Formula; System; Functional; Remark; Result
Mo(110) surface with a 1/2 ML (2×1) oxygen overlayer in threefold sites; "surface Mo atom (bonded to 2 O and 10 Mo, and to O of the adsorbate; 1.1 Å below the adsorbate-free surface's top heavy atom) beside intact adsorbed butanal, coverage 0.89 per nm²"; r2SCAN+rVV10; -; "shortest Mo–O bond length 2.05 angstrom; maximum Mo–O bond length 2.08 angstrom; shortest Mo-Mo bond distance 2.59 angstrom; max. Mo-Mo bond distance 3.20 angstrom; Mo–O(ads) bond length 2.21 angstrom"
AlN(10-10) slab with each top Al terminated by a single NH2 and each top N by a single H; "Mo atom (in ClMoO2; bonded to 2 O and Cl, and to 2 N of the surface) of the adsorbed product of the step N-H* + MoO2Cl2 → N-MoO2Cl* + HCl, coverage 1.08 per nm²"; r2SCAN+rVV10; the product may have lower forms; "shortest Mo–O bond length 1.69 angstrom; maximum Mo–O bond length 1.73 angstrom; Mo–Cl bond length 2.38 angstrom; minimum adsorbate–substrate bond length d(Mo–N) 1.93 angstrom; maximum Mo–N bond distance to the substrate 2.30 angstrom; height along the surface normal, measured from the adsorbate-free slab's topmost heavy atom 1.2 angstrom"
bare W(110) slab; "Mo atom (in ClMoO2; bonded to 2 O and Cl, and to W of the surface) of the adsorbed product of the step MoO2Cl2 → MoO2Cl* + Cl*, coverage 0.88 per nm²"; r2SCAN+rVV10; the product may have lower forms; "shortest Mo–O bond length 1.88 angstrom; maximum Mo–O bond length 1.95 angstrom; Mo–Cl bond length 2.29 angstrom; distance from adsorbate Mo to the bonded surface W atom 2.47 angstrom; height along the surface normal, measured from the adsorbate-free slab's topmost heavy atom 2.1 angstrom"